[r2SCAN meta-GGA] A15 Mo3Al, dilute solid solution of tin (remark: it replaces Al): dissolution enthalpy under solute-saturated conditions = 0.26 eV, misfit volume ΔV = 5.9 Å³ per solute atom
[r2SCAN meta-GGA] hexagonal Pd2Ge (P-62m), dilute solid solution of iron (remark: it replaces Ge): dissolution enthalpy under solute-saturated conditions = 0.49 eV, misfit volume ΔV = -0.1 Å³ per solute atom, solute magnetic moment = 3.6 Bohr magnetons
[r2SCAN meta-GGA] BaIr2Si2 (P21/c), dilute Ca solute (remark: it replaces Ba): dissolution enthalpy under solute-saturated conditions = 0.62 eV, misfit volume ΔV = -6.2 Å³ per solute atom
[r2SCAN meta-GGA] Hf5Te4 (hafnium telluride) (I4/m), dilute solid solution of copper (remark: it replaces Hf): dissolution enthalpy under solute-saturated conditions = 0.87 eV, misfit volume ΔV = -7.6 Å³ per solute atom
[r2SCAN meta-GGA] Ta3B2 (tantalum boride) (P4/mbm), dilute solid solution of iridium (remark: it replaces Ta): dissolution enthalpy under solute-saturated conditions = 1.46 eV, misfit volume ΔV = -4.1 Å³ per solute atom
[r2SCAN meta-GGA] intermetallic Co2FeAl (Fm-3m), dilute solid solution of yttrium (remark: it replaces Fe): dissolution enthalpy under solute-saturated conditions = 2.00 eV, misfit volume ΔV = 13.2 Å³ per solute atom, solute magnetic moment = -0.2 Bohr magnetons
[r2SCAN meta-GGA] rock-salt TiC (Fm-3m), dilute Au solute (remark: it replaces C): dissolution enthalpy under solute-saturated conditions = 3.98 eV, misfit volume ΔV = 17.6 Å³ per solute atom, strongest solute–vacancy binding energy among neighboring sites = -0.02 eV
[r2SCAN meta-GGA] L10 MnIr, dilute solid solution of titanium (remark: it replaces Mn): dissolution enthalpy under solute-saturated conditions = 0.22 eV, misfit volume ΔV = 3.7 Å³ per solute atom, solute magnetic moment = 0.1 Bohr magnetons
[r2SCAN meta-GGA] Ti3Se4 (titanium selenide) (C2/m), dilute solid solution of silicon (remark: it replaces Se): dissolution enthalpy under solute-saturated conditions = 1.31 eV, misfit volume ΔV = -4.9 Å³ per solute atom
[r2SCAN meta-GGA] tetragonal tungsten monoboride, dilute La incorporated on the W sublattice: dissolution enthalpy under solute-saturated conditions = 5.51 eV, misfit volume ΔV = 13.2 Å³ per solute atom
[r2SCAN meta-GGA] ZrAl8C7 (zirconium aluminum carbide) (R-3m), dilute O incorporated on the C sublattice: dissolution enthalpy under solute-saturated conditions = -0.14 eV, misfit volume ΔV = -5.2 Å³ per solute atom
[r2SCAN meta-GGA] Sc4SeS2 (R-3m), dilute solid solution of manganese (remark: it replaces S): dissolution enthalpy under solute-saturated conditions = 0.99 eV, misfit volume ΔV = 4.6 Å³ per solute atom, solute magnetic moment = 3.5 Bohr magnetons